cubic yttrium(III) oxide (space group Ia3̄), zirconium–germanium defect pair (Zr_Y–Ge_Y), charge 0, on the Y site with 6 O at 2.28 Å and the Y site with 6 O at 2.25 to 2.33 Å, atom: Zr with 6 O at 2.00 to 2.30 Å, part of the defect; PBEsol ΔSCF on r²SCAN geometries (remark: such values missed their lab check, which had only other elements); Zr 3d BE shift referenced to the zirconium-on-yttrium defect with charge +1: -0.66 eV
orthorhombic Hf₀.₅Zr₀.₅O₂ capacitor with TiN(111) electrodes, Zr atom (bonded to 1 H at 2.05 Å and 6 O at 2.13 to 2.40 Å; bonded to the added H; 2.5 Å into the orthorhombic Hf0.5Zr0.5O2 from the electrode's outer plane that the polarization points towards) at interstitial H (1.8 Å into the orthorhombic Hf0.5Zr0.5O2 from the electrode's outer plane that the polarization points towards) in a stack; PBEsol ΔSCF on r²SCAN geometries (remark: atoms' shifts narrowly missed their lab check; one small model of the interface; the stack's own moments are left out; without the defect, a final state screened by an electron from the metal, up to 1 eV under the poorly screened one; a final state screened by an electron from the metal, up to 1 eV under the poorly screened one); Zr 3d BE shift vs. the same atom without the defect: 0.31 eV; initial-state component of the Zr 3d CLS vs. the same atom in the defect-free cell: 0.22 eV; final-state contribution to the Zr 3d core-level shift relative to the same atom without the defect: 0.09 eV
a-ZrO₂/a-Al₂O₃ stack, Zr atom (bonded to 6 O at 2.07 to 2.61 Å; 2.2 Å from the defect's centre; 1.6 Å into the amorphous ZrO2 from the interface) at an O vacancy (charge +1; spin moment 1 μB; 1.8 Å into the amorphous ZrO2 from the interface) in a stack; r²SCAN ΔSCF on HSE06 geometries (remark: atoms' shifts narrowly missed their lab check; one small model of the interface; the mean of any spin-split line); Zr 3d BE shift vs. the same atom without the defect: -0.97 eV
monoclinic zirconium oxide, nitrogen–carbon defect pair (N_O–C_O), charge +3, on the O site with 3 Zr at 2.05 to 2.16 Å, atom: Zr with 5 O at 2.02 to 2.12 Å, 1 N at 2.37 Å and 1 C at 2.49 Å, 2.4 Å from the defect; HSE06 ΔSCF on r²SCAN geometries (remark: such values missed their lab check, which had only other elements); Zr 3d XPS chemical shift relative to the defect-free host: 0.85 eV
o-Hf₀.₅Zr₀.₅O₂(100) on a-SiO₂, Zr atom (bonded to 6 O at 1.99 to 2.79 Å and 1 Cl at 2.50 Å; bonded to the added Cl; 1.5 Å into the orthorhombic Hf0.5Zr0.5O2 from the interface) at an O vacancy with added Cl (charge +1; 0.1 Å into the amorphous SiO2 from the interface) in a stack; HSE06 ΔSCF (remark: atoms' shifts narrowly missed their lab check; one small model of the interface; the alloy is an ordered stand-in); Zr 3d BE shift vs. the same atom without the defect: 0.07 eV
cubic scandium(III) oxide, vacancy–zirconium defect pair (V_Sc–Zr_Sc), charge -2, on the Sc site with 6 O at 2.12 Å and the Sc site with 6 O at 2.08 to 2.16 Å, atom: Zr with 6 O at 1.98 to 2.21 Å, part of the defect; HSE06 ΔSCF on r²SCAN geometries (remark: such values missed their lab check, which had only other elements); Zr 3d BE shift referenced to the zirconium-on-scandium defect with charge +1: -1.01 eV
ordered Hf₀.₅Zr₀.₅O₂ (space group Pc), strontium–fluorine defect pair (Sr_Hf–F_O), polar orthorhombic phase, Hf and Zr in alternate (001) planes, charge -1, on the O site with 2 Hf at 2.04 to 2.13 Å and 1 Zr at 2.17 Å, atom: Zr with 6 O at 2.03 to 2.32 Å and 1 F at 2.15 Å, 2.1 Å from the defect; r²SCAN ΔSCF (remark: such values missed their lab check, which had only other elements); Zr 3d XPS chemical shift relative to the defect-free host: 0.00 eV; initial-state Zr 3d binding-energy shift with respect to the pristine crystal: -0.03 eV; core-hole screening component of the zirconium 3d XPS chemical shift vs. the defect-free crystal: 0.03 eV
alpha-aluminium oxide (space group R3̄c), zirconium–fluorine defect pair (Zr_Al–F_O), charge -2, atom: Zr with 5 O at 2.10 to 2.47 Å, 1 F at 2.20 Å and 1 Al at 2.60 Å, part of the defect; r²SCAN ΔSCF (remark: such values missed their lab check, which had only other elements); Zr 3d BE shift referenced to the zirconium-on-aluminum defect with charge +1: -4.87 eV; initial-state term of ΔE_B(Zr 3d) (reference: Zr on the Al site, defect charge +1): -4.16 eV; final-state relaxation contribution to the Zr 3d BE shift (reference: Zr on the Al sublattice at charge +1): -0.71 eV
monoclinic HfO2 (space group P21/c), Zr on Hf's site next to a vacancy of O, charge -2, on the O site with 4 Hf at 2.14 to 2.25 Å, atom: Zr with 6 O at 2.11 to 2.30 Å, part of the defect; r²SCAN ΔSCF (remark: such values missed their lab check, which had only other elements; the ground state's spin is unsure); Zr 3d BE shift referenced to the zirconium-on-hafnium defect with charge 0: -3.10 eV; initial-state term of ΔE_B(Zr 3d) (reference: Zr on the Hf site, defect charge 0): -1.97 eV; final-state relaxation contribution to the Zr 3d BE shift (reference: Zr on the Hf sublattice at charge 0): -1.13 eV